1. NH2/NH-terminated a-Si3N4 (4.3 NH2 nm⁻², 4.3 NH nm⁻²), F atom (bonded to Si of the surface) of reacted SiF4 (split into F3Si (on N) and F (on Si)), coverage 0.86 per nm²: HSE06 ΔSCF on r2SCAN+rVV10 geometries (remark: not checked against measurements; one small patch, and a learned potential made the glass; the surface is metastable, as it has a lower form; other products may be lower) F 1s binding energy shift relative to F bonded to Si in gas-phase SiF4 -4.81 eV
2. a-InZnO (In:Zn = 1:3), O atom (bonded to 1 In and 3 Zn; 3.22 Å from the defect) at an O vacancy holding two H (charge 0; as two H on metals; the missing O was bonded to 1 In and 3 Zn; nearest metals Zn at 1.9 Å, Zn at 2.1 Å, Zn at 2.2 Å, In at 2.3 Å and Zn at 3.0 Å): r2SCAN (remark: such values missed their lab check; a learned potential made the glass) ¹⁷O NMR quadrupolar coupling parameter C_Q -0.84 MHz, quadrupolar asymmetry parameter ηQ 0.51
3. hydroxylated bixbyite In2O3(111) with 3.4×10¹⁴ cm⁻² bridging OH groups, reaction O-H* + Hf(NEtMe)4 → O-Hf(NEtMe)3* + HNEtMe (first ligand exchange), 1.78 nm² cell: r2SCAN+rVV10 (remark: this method missed its lab check on barriers; a barrierless path may exist) activation energy from the adsorbed state 0.11 eV, apparent activation energy (TS relative to the separated reactants) -1.90 eV, reverse barrier from the adsorbed products 0.20 eV, overall energy barrier including desorption (largest rise from any state to a later one) 1.17 eV
4. trisilylamine adsorbed on fluorinated β-Ga2O3(010), with 2.9 terminal F and 8.7 bridging F per nm², coverage 0.73 per nm², intact: r2SCAN+rVV10 (remark: the surface is metastable, as it has a lower form; at best metastable, as a reacted form is lower in r2SCAN+rVV10) slab deformation energy 0.29 eV, adsorbate distortion energy 0.20 eV, ΔE_int of the deformed adsorbate and slab -1.80 eV, Ec^nl contribution to E_ads -0.44 eV
5. Cl_i in a-InGaZnO4 (quench rate 3 K/ps), at a site where it rests at charge -1 as a chloride ion, with Cl bonded to In at 2.64 Å, Ga at 2.65 Å, Fermi level at the conduction band minimum, against ½Cl2: DD-PBE0 (remark: a learned potential made the glass; not checked against measurements; one site in one model) E_f (q = -1) -1.37 eV
6. HfZrO4 [Pc], vacancy of Zr next to interstitial H, polar orthorhombic phase, Hf and Zr in alternate (001) planes, charge -3: r2SCAN net Bader charge of one oxygen atom located 3.1 Å from the centre of the defect -1.32 e, net Bader charge of one hafnium atom located 3.2 Å from the centre of the defect 2.65 e, net Bader charge of one oxygen atom located 3.3 Å from the centre of the defect -1.32 e, net Bader charge of one zirconium atom located 3.3 Å from the centre of the defect 2.66 e, net Bader charge of one oxygen atom located 3.4 Å from the centre of the defect -1.33 e, net Bader charge of one hafnium atom located 3.4 Å from the centre of the defect 2.65 e
7. clean Mo(110) surface, C atom (in C4H10Al; bonded to 3 H and C; 3.3 Å above the adsorbate-free surface's top heavy atom) of reacted AlEt3 (split into C4H10Al (on Mo) and C2H5 (on Mo)), coverage 0.89 per nm²: RPBE ΔSCF on r2SCAN+rVV10 geometries (remark: not checked against measurements; other products may be lower) core-level C 1s binding-energy shift (relative to C bonded to 3 H and C in gaseous AlEt3, after adding the adsorbate-free surface's work function) -1.26 eV
8. co-substituted antipolar Pbca-ZrO2 with Gd at a cation fraction of 3.12% and F at an anion fraction of 1.56%, stress-free, one quasi-random Zr31GdO63F cell: PBEsol (remark: not checked against measurements) shortest pseudocubic lattice parameter 5.034 Å, intermediate pseudocubic lattice constant 5.087 Å, largest pseudocubic lattice parameter 5.257 Å
9. gaseous TiF4⁻, doublet, anion of: titanium tetrafluoride: ωB97X-D3(BJ) zero-point vibrational energy (ZPVE) 0.199 eV, minimum harmonic frequency ω_min 119 cm⁻¹, highest ν_harm 625 cm⁻¹
10. intermediate in the aqueous cleavage of the Si-O bond of Si(OSiH3)2(CH3)-OSiH3 (a cluster model of a low-k organosilicate) by water (helped by ethylenediamine), 3 further explicit waters, etchant at 1 mol/L, associative path; at this point: adduct: B3LYP-D4/C-PCM Si–O distance to the leaving group 1.824 Å
11. reaction of [Zr(C2H3O2)(OH)3(H2O)2] with C2H4O2 in water to give [Zr(C2H3O2)2(OH)2(H2O)] and 2 H2O, ligand, in any protonation state: acetate: ωB97M-V/SMD//B3LYP-D4 with 12 explicit outer waters (remark: not checked against measurements, and ωB97M-V/SMD's mean absolute error on binding constants is 1.8 log units) log K at 25 °C 2.7, ΔG° of reaction at 25 °C -15.6 kJ/mol
12. gaseous ZrCl3(OPh), name: trichloro(phenoxo)zirconium: B2GP-PLYP-D3(BJ)//ωB97X-D3(BJ) (remark: not checked against measurements) vertical IE 9.01 eV, adiabatic ionization energy (AIE) 8.58 eV, vertical electron affinity EA_v 0.44 eV, AEA 1.22 eV, anion vertical electron detachment energy (VEDE) 2.07 eV
13. TiN(111), with a full layer of O in the places of the next N, and H on one O in three, N atom (in F2N; bonded to 2 F, and to Ti of the surface) of reacted NF3 (split into F2N (on Ti) and F (on Ti)), coverage 1.08 per nm²: RPBE ΔSCF on r2SCAN+rVV10 geometries (remark: its lab check passed, but had no case like this; an idealized termination; other products may be lower) EB(N 1s) (EF = 0, calibrated to one experimental line) 400.56 eV, ΔEB(N 1s) relative to the substrate line 3.34 eV
14. free-standing HfO2 slab (parent phase: tetragonal P42/nmc, orientation: (101), cation layers: 6), indexed on a 3.6 × 3.6 × 5.2 Å cell, 1×2 cell, bare, doped with 2 Y for Hf and 1 O vacancy per 89 Å² cell, dopants in the outermost cation layer: r2SCAN+rVV10 (remark: this method missed its lab check; the doped film is only metastable; the doped film is only metastable with the dopants in the middle) E_seg(Y) relative to the slab's central layers (negative means segregation is preferred) -0.891 eV per Y
15. Re_5 on single-layer WSe2, lowest flat-lying form: r2SCAN+rVV10 min. d(Re–Re), intracluster 2.21 Å, minimum distance to surface Se atoms 2.41 Å, cluster net charge from Bader analysis 0.63 e, total Hirshfeld spin moment of the cluster 1.1 μB, cluster/support interaction energy with the isolated cluster kept at its adsorbed geometry (positive for attraction) 3.63 eV
16. low-cristobalite SiO2(101) carrying 4.9 single (Q³) SiOH groups per 100 Å², reaction O-Si(OEt)3* + H → O-Si(OEt)2(OCHMe)* + H2 (hydrogen abstraction by a radical; following O-H* + Si(OEt)4 → O-Si(OEt)3* + EtOH; the grafted Si is bonded to one O of the surface), 1.63 nm² cell: RPBE//r2SCAN+rVV10 (remark: not checked against measurements; no other adsorption site was searched) ΔE_ads of the pre-reaction complex (negative when bound) 0.06 eV